Computed values

Formula; Case; Functional; Remark; Result
subsurface nitrogen occupying an interstitial position in Al-terminated Al3Ta(110); the most weakly bound atom of an adsorbed layer of 4.3 N atoms/nm² (3 per cell), with the others left on the surface, most stable site up to 2.15 Å deep; BEEF-vdW on rescaled rev-vdW-DF2 geometries; the same calculation in rev-vdW-DF2 missed its lab check on pure metals; relative energy (on-surface nitrogen taken as zero) 0.13 eV
CH3OH on Me-amd-precovered Ru(0001) (3.1 Me-amd/nm²); 1.59 nm² cell, Me-amd: N,N'-dimethylacetamidinate; r2SCAN+rVV10//rev-vdW-DF2; "the same calculation in rev-vdW-DF2 missed its lab check on clean surfaces; the clean surface's cell may differ in width; it binds differently on the clean surface"; ΔE_ads relative to the clean surface (positive = weaker adsorption) 0.57 eV